Simulation summary

rhombohedral Li₂CdGeBr₆ (#146) by r²SCAN with spin–orbit coupling → valence spin splitting 53 meV, valence spin splitting coefficient α 0.22 eV Å, conduction spin splitting 0.00 meV, conduction spin splitting coefficient α 0.06 eV Å
tetragonal La₅InSe₈ (#82) by r²SCAN with spin–orbit coupling → valence spin splitting 0.00 meV, valence spin splitting coefficient α 0.09 eV Å, conduction spin splitting 0.00 meV
monoclinic RbHS₂O₇ (#14) by r²SCAN with spin–orbit coupling → valence spin splitting 0.00 meV, valence spin splitting coefficient α 0.00 eV Å, conduction spin splitting 0.00 meV, conduction spin splitting coefficient α 0.00 eV Å
rhombohedral Ba₂PAt (#166) by r²SCAN with spin–orbit coupling → valence spin splitting 0.00 meV, valence spin splitting coefficient α 0.00 eV Å, conduction spin splitting 0.00 meV, conduction spin splitting coefficient α 0.00 eV Å
anti-PbCl2-type caesium sulfide by r²SCAN with spin–orbit coupling → valence spin splitting 0.00 meV, valence spin splitting coefficient α 0.00 eV Å, conduction spin splitting 0.00 meV, conduction spin splitting coefficient α 0.00 eV Å
rhombohedral Pb₂GeI₆ (#166) by r²SCAN with spin–orbit coupling → valence spin splitting 0.00 meV, valence spin splitting coefficient α 0.00 eV Å, conduction spin splitting 0.00 meV, conduction spin splitting coefficient α 0.00 eV Å
CsZrSe2F (P21/m) by r²SCAN with spin–orbit coupling → valence spin splitting 0.00 meV, valence spin splitting coefficient α 0.00 eV Å, conduction spin splitting 0.00 meV, conduction spin splitting coefficient α 0.00 eV Å
C10H10ClN3O2S (Cc) by r²SCAN with spin–orbit coupling → valence spin splitting 0.00 meV, conduction spin splitting 0.00 meV
monoclinic CdInGaTe₂Se₂ (#5) by r²SCAN with spin–orbit coupling → valence spin splitting 0.00 meV, valence spin splitting coefficient α 0.11 eV Å, conduction spin splitting 0.00 meV, conduction spin splitting coefficient α 0.27 eV Å
C16H12N2O3 (P-1) by r²SCAN with spin–orbit coupling → valence spin splitting 0.00 meV, valence spin splitting coefficient α 0.00 eV Å, conduction spin splitting 0.00 meV, conduction spin splitting coefficient α 0.00 eV Å
tetragonal Y₂Pd₂O₅ (#84) by r²SCAN with spin–orbit coupling → valence spin splitting 0.00 meV, valence spin splitting coefficient α 0.00 eV Å, conduction spin splitting 0.00 meV, conduction spin splitting coefficient α 0.00 eV Å
C15H12N6OPbS2 (P-1) by r²SCAN with spin–orbit coupling → valence spin splitting 0.00 meV, valence spin splitting coefficient α 0.00 eV Å, conduction spin splitting 0.00 meV, conduction spin splitting coefficient α 0.00 eV Å
monoclinic C₁₃H₁₄Cl₂N₄OZn (#13) by r²SCAN with spin–orbit coupling → valence spin splitting 0.00 meV, valence spin splitting coefficient α 0.00 eV Å, conduction spin splitting 0.00 meV, conduction spin splitting coefficient α 0.00 eV Å
I-gold monobromide by r²SCAN with spin–orbit coupling → valence spin splitting 0.00 meV, valence spin splitting coefficient α 0.00 eV Å, conduction spin splitting 0.00 meV, conduction spin splitting coefficient α 0.00 eV Å
triclinic LAMOX (La₂Mo₂O₉) (#1) by r²SCAN with spin–orbit coupling → valence spin splitting 0.00 meV, conduction spin splitting 11 meV
tetragonal ordered Cs₀.₂₅Rb₀.₂₅K₀.₅H (#139) by r²SCAN with spin–orbit coupling → valence spin splitting 0.00 meV, valence spin splitting coefficient α 0.00 eV Å, conduction spin splitting 0.00 meV, conduction spin splitting coefficient α 0.00 eV Å